Calculated properties

interstitially incorporated Ga in amorphous Y2O3, averaged over the lowest-energy site in each cell by DD-PBE0 on r2SCAN geometries (remark: not checked against measurements; a learned potential made the glass; a charge between them is left out, as it didn't stay on the guest) => ε(+3/+1) − Ev 3.93 eV
the gas-phase abstraction Sn(CH3)4 + H → Sn(CH2)(CH3)3 + H2 by CCSD(T)//ωB97X-D3(BJ) (remark: the same calculation in ωB97M-V missed its lab check on activation energies; its basis overbinds saddles with such heavy atoms, so the barrier is probably too low) => enthalpy of activation at 298 K (doublet pathway, from separated reactants) 38.8 kJ/mol
Ga2O3 with an amorphous structure, Ga atom (neighbours O at 1.85, 1.87, 1.88 and 1.88 Å; nearest metal Ga at 2.81 Å; 3.2 Å from the defect) at an O vacancy holding one H (charge 0; as H on metal; the missing O was bonded to 3 Ga; nearest metals Ga at 1.9 Å, Ga at 2.2 Å, Ga at 2.3 Å, Ga at 3.0 Å and Ga at 3.5 Å) by LAK on r2SCAN geometries (remark: not checked against measurements; a learned potential made the glass; the isotropic part lacks core polarization; this form is never the stable one in HSE06) => ⁶⁹Ga Fermi-contact hyperfine constant 23.1 MHz, gallium-69 principal hyperfine value of least magnitude 19.7 MHz, intermediate-magnitude ⁶⁹Ga A-tensor principal component 20.3 MHz, ⁶⁹Ga HFC tensor principal value of greatest magnitude 29.1 MHz
amorphous indium gallium zinc oxide with an atomic ratio of In:Ga:Zn = 1:3:6, O atom (neighbours Zn at 1.90 Å (which has 3 O), Zn at 1.95 Å (4 O), Zn at 1.98 Å (4 O), Zn at 2.04 Å (4 O); 2.84 Å from the defect) at interstitial H (charge -1; as H on metal; nearest metals Zn at 1.6 Å, Zn at 1.7 Å, Zn at 2.8 Å, Zn at 2.8 Å and Ga at 2.9 Å) by HSE06 on r2SCAN geometries (remark: such values missed their lab check; a learned potential made the glass; usually not the lowest form at this charge; includes a lasting rearrangement of the glass; the sign means little, as η is near 1) => C_Q (e²qQ/h) of ¹⁷O -1.29 MHz, asymmetry parameter η of the electric field gradient tensor 0.94
α-alumina (space group R-3c), Ca_Al–Ge_Al complex, charge +1, spin 1/2, about C1 symmetry, nucleus: Ca with 6 O at 2.06 to 2.37 Å, part of the defect, 4.08 Å from the atom with the most spin by PBEsol on HSE06 geometries => CQ(⁴³Ca) -5.13 MHz, spin density integrated over the atom's Voronoi cell 0.017 electrons
wet-etch step in which aqueous F⁻ breaks the In-N bond of the InN cluster model In(OH)F(H2O)-NHIn(OH)2(H2O), 1 M etchant, 3 more waters treated explicitly, bond from the metal to the incoming group forms first by ωB97M-V/SMD//B3LYP-D4 (remark: this method missed its lab check; the metal has fewer neighbors than in many solids, so may react far more easily than its film; the metal may hold too few waters; ωB97M-V's barriers on metals are below measured ones; forms with a further bridge, which can be much lower, were left out) => log10 of the reaction rate per bond in 1/s from the Eyring equation at 25 °C with 1 M etchant 0.6
ferroelectric lithium tantalate (space group R3c), Ni_Li, at the chemical-potential limit giving the lowest formation energy, Δμ(Ni) = 0 eV, Δμ(Li) = -2.57 eV (elemental references) by r2SCAN with HSE06 band edges (remark: not checked against measurements) => formation energy E_f of the defect with charge +3 for a Fermi level at the top of the valence band -6.61 eV, formation energy E_f of the defect with charge +2 for a Fermi level at the top of the valence band -4.97 eV, formation energy E_f of the defect with charge +1 for a Fermi level at the top of the valence band -3.31 eV, formation energy E_f of the defect with charge 0 for a Fermi level at the top of the valence band 1.39 eV, formation energy E_f of the defect with charge -1 for a Fermi level at the top of the valence band 6.07 eV, defect formation energy E^f for a mid-gap Fermi level -0.60 eV
m-hafnium oxide, Sc_Hf–Si_Hf complex, charge -2, spin 1/2, about C1 symmetry, nucleus: O with 1 Si at 1.68 Å, 1 Hf at 2.09 Å and 1 Sc at 2.15 Å, 1.68 Å from the atom with the most spin by HSE06 => isotropic hyperfine parameter a for ¹⁷O -33.2 MHz, electron–nuclear dipolar coupling constant T for ¹⁷O (A∥ = A_iso + 2T) -8.59 MHz, ¹⁷O CQ -2.54 MHz, ηQ 0.80, spin density integrated over the atom's Voronoi cell 0.050 electrons, integrated s spin density inside the atomic PAW sphere 0.004 electrons
amorphous indium gallium zinc oxide with an atomic ratio of In:Ga:Zn = 1:1:2, O atom (bonded to 1 In, 1 Ga and 1 Zn; 3.13 Å from the defect) at interstitial H (charge -1; as H on metal; nearest metals Zn at 1.7 Å, In at 2.0 Å, In at 2.8 Å, Zn at 3.1 Å and Ga at 3.4 Å) by LAK on r2SCAN geometries (remark: such values missed their lab check; a learned potential made the glass; usually not the lowest form at this charge) => C_Q (e²qQ/h) of ¹⁷O 4.78 MHz
a-Ga-Zn-O (cation ratio Ga:Zn = 1:2), Zn atom (bonded to 3 O; to 4 O without the defect; 2.49 Å from the defect) at an O vacancy (charge +2; the missing O was bonded to 1 Ga and 3 Zn; nearest metals Zn at 2.5 Å, Zn at 2.7 Å, Zn at 2.8 Å, Zn at 2.9 Å and Ga at 3.0 Å) by LAK on r2SCAN geometries (remark: such values missed their lab check; a learned potential made the glass; includes a lasting rearrangement of the glass) => electric quadrupole interaction constant C_Q(⁶⁷Zn) 59.5 MHz
a-In-Zn-O (cation ratio In:Zn = 2:1), In atom (bonded to 5 O; 3.66 Å from the defect) at two interstitial H from a split H2 (charge 0; as one H on metal and a hydroxyl; the metals nearest to either H are Zn at 1.6 Å, Zn at 1.7 Å, In at 2.6 Å, Zn at 2.6 Å and In at 2.6 Å) by LAK on r2SCAN geometries (remark: such values missed their lab check, which had only other elements; a learned potential made the glass) => ¹¹⁵In C_Q -180 MHz
amorphous indium gallium zinc oxide with an atomic ratio of In:Ga:Zn = 1:4:1, O atom (bonded to 2 Ga and 1 Zn; 3.66 Å from the defect) at interstitial H (charge +1; as a hydroxyl; nearest metals Ga at 2.3 Å, Ga at 2.4 Å, Zn at 2.5 Å, Zn at 2.6 Å and Ga at 3.1 Å) by LAK on r2SCAN geometries (remark: such values missed their lab check; a learned potential made the glass) => C_Q (e²qQ/h) of ¹⁷O 5.82 MHz
C_i near the SiO2/4H-SiC(11-20) interface, d = 0.7 Å into a-SiO2 (interface 2), coordination 1 C + 1 O for charge +2 and 1 O + 2 Si for charge -2 by TASK (remark: one site in one model; includes a wider rearrangement of the stack; the same calculation in HSE06 missed its lab check) => +2/0 CTL referenced to the 4H-SiC VBM 0.73 eV
freestanding Hf0.5Zr0.5O2 membrane with (001) faces and 6 cation layers, derived from the polar oIII polymorph (Pca2_1), polar axis c, Hf and Zr in alternate planes, 1×2 cell, with 2 × (OH⁻ added on the positive face and H⁺ added on the negative face), doped with 1 La for Hf and 1 F for O per 53 Å² cell, dopants in the middle layers by LDA on r2SCAN+rVV10 geometries (remark: not checked against measurements; includes a lasting rearrangement of the host; includes a rearrangement of a face) => E_sol(La), hexagonal La2O3 and HF consumed, monoclinic HfO2 and H2O released -1.065 eV per La
clean Ir(111), ordered monolayer of the sulfonic acid C4H10O3S (R-SO3H → RSO3* + ½ H2, R = butyl), packing density 4.49 molecules/nm², 2 per supercell by rev-vdW-DF2 (remark: this kind of calculation missed its lab check; such tilts were far too large) => mean chain tilt from the substrate normal 34 deg
InP(110) surface without adsorbates, reaction H2S → SH* + H* (dissociative adsorption), surface supercell of 1.47 nm² by ωB97M-V//r2SCAN+rVV10 (remark: not checked against measurements) => adsorption energy prior to reaction, negative for binding -0.79 eV, reaction energy with the separated reactants as the zero of energy, to the product -1.17 eV
elementary step Si3H8* → SiH3SiH2* + SiH3* over the Si termination of NbSi2(10-12) covered by an additional 13.7 Si atoms per nm², A = 1.53 nm² by RPBE//rev-vdW-DF2 (remark: the layer has a lower arrangement that the search missed) => reverse barrier height, Eb,rev, from products at infinite separation on the surface 2.22 eV, ETS relative to the gas-phase reactant 1.45 eV
layered hexagonal (held flat) ZnO with Li on 16.7% of the cation sites and Sc on 16.7% of the cation sites, stress-free, one quasi-random Zn32Li8Sc8O48 cell by r2SCAN+rVV10 (remark: not checked against measurements) => ΔE vs. wurtzite (B4) 20.2 meV per formula unit
clean Mo(110), band of the O-H stretch of OH bonded to three Mo (one mode per cell) at the reacting site after the step H2O → OH* + H* (H2O dissociates at a bond to H), simulation cell of 1.1 nm² by rev-vdW-DF2 (remark: the product may have lower forms) => average length of the stretching bonds 0.975 Å
amorphous indium gallium zinc oxide with an atomic ratio of In:Ga:Zn = 2:1:1, O atom (bonded to 4 In at 2.06 to 2.23 Å), quenched sample no. 8, free of defects by r2SCAN with semicore states (remark: such values missed their lab check; a learned potential made the glass) => C_Q (e²qQ/h) of ¹⁷O 2.17 MHz
monolayer of MoS2, then modified (S replaced by 2 O: 8.6 per nm²), recoil ejection of MoO from the surface, E_kick = 11.96 eV away from the surface along its normal, on MoO as a whole incl. bridging ligands, single run, 3 Mo-S, 3 Mo-O and 1 O-Mo anchoring bonds, Mo 3.35 Å below the topmost atom, 1.40 nm² cell, 0 K, fragment tracked as kicked atoms with attached ligands, dissociated ones removed by r2SCAN molecular dynamics => Δz(t = 13.24 fs) of the outgoing fragment 0.58 Å, Δz(t = 24.29 fs) of the outgoing fragment 1.00 Å, Δz(t = 39.13 fs) of the outgoing fragment 1.53 Å, Δz(t = 55.26 fs) of the outgoing fragment 2.05 Å, Δz(t = 71.91 fs) of the outgoing fragment 2.51 Å, Δz(t = 95.89 fs) of the outgoing fragment 3.04 Å
α-cristobalite SiO2 (101) with silanol number αOH = 4.9 nm⁻² (single silanols), C atom (in a molecule with no bond to the surface; bonded to 3 H and C; one of 3 alike) of intact adsorbed B(OEt)3, areal coverage of 0.61 per square nanometer by r2SCAN ΔSCF on r2SCAN+rVV10 geometries (remark: its lab check passed, but had no case like this) => BE(C 1s) relative to E_vac of the surface prior to adsorption (single-line experimental calibration) 290.72 eV
H interstitial in amorphous In-Sn-Zn-O (In:Sn:Zn = 1:1:1) by HSE06 (relaxed in HSE06) (remark: a learned potential made the glass; not checked against measurements; in r2SCAN it would probably ionise first at some sites; a larger cell would probably lower r2SCAN's barrier at some sites) => standard deviation of the minimum single-jump activation energy across sites (H hopping among metals, charge -1) 0.52 eV
Si(SiH3)3-H + H2O2 reaction (aqueous Si-H oxidation, cluster model of Si), extra explicit H2O: 2, etchant: 1 M, path: alternative to the lowest found, mechanism: one-step oxidation by LC-ωPBE-D3(BJ)/SMD//B3LYP-D4 (remark: this method missed its lab check; a closed shell was kept, though an open one is lower) => maximum Gibbs energy rise from the reactants or any minimum to a later transition state at 25 °C 201.0 kJ/mol
silicon, Ge_Si–Pt_Si complex, total magnetic moment 0 μB for q = 0 and 1 μB for q = -1 by HSE06 (remark: the spin is unsure; the pair isn't bound at some charges; the carrier changes its orbital on the way; from an extrapolated curve; such barriers missed their lab check, and real ones can be far lower) => classical electron trapping barrier from configuration-coordinate potential energy curves, defect charge 0 before capture 0.01 eV
Zn5 cluster adsorbed on clean RuO2(110), unreacted adsorbed state by r2SCAN+rVV10 (remark: this method missed its lab check; the slab's magnetism may be an artefact) => energy of the heaped or upright form relative to the flat-lying form 0.45 eV
germanium, Si_Ge–H_i complex, at the measured lattice, charge 0, spin 1/2, about C3v symmetry, nucleus: Ge with 4 Ge at 2.44 to 2.45 Å, 5.91 Å from the atom with the most spin, mean of 3 alike by r2SCAN on HSE06 geometries (remark: this charge is never the stable one; probably depends on the cell's size; the isotropic part lacks core polarization) => isotropic hyperfine coupling A_iso of the ⁷³Ge nucleus -19.8 MHz, anisotropic ⁷³Ge hyperfine coupling constant b (A∥ = a + 2b) -0.53 MHz
intermediate of the gas-phase ligand exchange MoOCl3 + Al(N(CH3)2)3 → MoO(N(CH3)2)Cl2 + Al(N(CH3)2)2Cl, doublet, with both the old and the new bonds by r2SCAN-D4//ωB97X-D3(BJ) (remark: not checked against measurements) => H(298 K) − ΣH(free reactants, 298 K) -185.9 kJ/mol
gaseous GeEt3, name: triethylgermanium by G0W0@ωB97X-D3(BJ)//ωB97X-D3(BJ) (remark: not checked against measurements) => binding energy of the occupied level numbered 13 from the HOMO, degenerate sets counted once 16.2 eV, binding energy of the occupied level numbered 14 from the HOMO, degenerate sets counted once 20.0 eV, binding energy of the occupied level numbered 15 from the HOMO, degenerate sets counted once 20.5 eV, binding energy of the occupied level numbered 16 from the HOMO, degenerate sets counted once 23.8 eV, binding energy of the occupied level numbered 17 from the HOMO, degenerate sets counted once 24.2 eV
otherwise clean InN(10-10), reaction H* + H* → H2(g) (recombinative desorption) at two top atoms that face each other across a trough (In-H and N-H), 1.61 nm² cell by rev-vdW-DF2//r2SCAN+rVV10 (remark: not checked against measurements) => energy of reaction to the separated products 1.44 eV, energy of reaction to the adsorbed products (desorption not included) 1.35 eV, desorption energy E_des (gaseous product) 0.09 eV
gallium arsenide, Ga_As–V_As complex, net magnetization 0 μB (q = +1), 1 μB (q = 0), metastable geometry for q = 0 by DD-r2SCAN (remark: such values missed their lab check) => spectral width of the emission at T = 0 K (h⁺ capture, initial q = 0) 0.09 eV
initially bare rutile GeO2(110), after adsorbing 8.4 HF per nm², reaction HF(g) → HF(surface, split or whole), 1.07 nm² cell by (RPA+rSE)@PBEsol//r2SCAN+rVV10 (remark: not checked against measurements; sensitive to the slab's thickness) => mean reaction energy between zero coverage and this coverage -1.23 eV